RbMnHfS$_{3}$ in Cmcm by DFT-r2SCAN => sizes of spin moments (with spin-orbit coupling, Mn) 3.68 μB, sizes of spin moments (with spin-orbit coupling, Hf) 0.19 μB, net spin moment (with spin-orbit coupling) 4.00 μB per formula unit
MnNi$_{5}$Sb in P4/mmm by DFT-r2SCAN => sizes of spin moments (with spin-orbit coupling, Mn) 3.59 μB, net spin moment (with spin-orbit coupling) 5.55 μB per formula unit
high-temperature monoclinic chromic iodide by r²SCAN+U+rVV10 => sizes of spin moments (with spin-orbit coupling, Cr) 3.20 μB, net spin moment (with spin-orbit coupling) 3.02 μB per formula unit
Y$_{2}$Ni$_{2}$Te in P-6m2 by DFT-r2SCAN => sizes of spin moments (with spin-orbit coupling, Ni) 0.42 μB, net spin moment (with spin-orbit coupling) 1.03 μB per formula unit
Hf2Co2In in Immm by DFT-r2SCAN => sizes of spin moments (with spin-orbit coupling, Co) 1.11 μB, net spin moment (with spin-orbit coupling) 1.54 μB per formula unit
RbTlCo$_{2}$Br$_{8}$ in P-1 by r²SCAN+U+rVV10 => sizes of spin moments (with spin-orbit coupling, Co) 2.77 μB, sizes of spin moments (with spin-orbit coupling, Br) 0.15 μB
NaFeVTe3 in P21/m by DFT-r2SCAN => sizes of spin moments (with spin-orbit coupling, Fe) 3.17 μB, sizes of spin moments (with spin-orbit coupling, V) 1.97 μB, net spin moment (with spin-orbit coupling) 1.58 μB per formula unit
Sc$_{3}$CoBi in P2$_{1}$/m by DFT-r2SCAN => sizes of spin moments (with spin-orbit coupling, Co) 0.29 μB
AuVI$_{6}$ in C2/m by r²SCAN+U+rVV10 => sizes of spin moments (with spin-orbit coupling, V) 2.05 μB
CaEuAu$_{2}$Bi$_{2}$ in P3m1 by r²SCAN+rVV10 => sizes of spin moments (with spin-orbit coupling, Eu) 6.83 μB, net spin moment (with spin-orbit coupling) 6.97 μB per formula unit
KLiCeI5 in C2/c by r²SCAN+U => sizes of spin moments (with spin-orbit coupling, Ce) 1.02 μB
Li$_{2}$PdNpO$_{6}$ in R3 by DFT-r2SCAN => sizes of spin moments (with spin-orbit coupling, Np) 0.95 μB, net spin moment (with spin-orbit coupling) 0.95 μB per formula unit
RhV$_{2}$Te$_{6}$ in C2/m by r²SCAN+rVV10 => sizes of spin moments (with spin-orbit coupling, V) 1.55 μB
TlCuSbBr$_{6}$ in C2 by r²SCAN+rVV10 => sizes of spin moments (with spin-orbit coupling, Cu) 0.48 μB
CrAuSn$_{4}$ in P4/mcc by DFT-r2SCAN => sizes of spin moments (with spin-orbit coupling, Cr) 3.10 μB
Yb$_{2}$O$_{2}$S (ytterbium oxysulfide) in P-3m1 by DFT-r2SCAN => sizes of spin moments (with spin-orbit coupling, Yb) 0.82 μB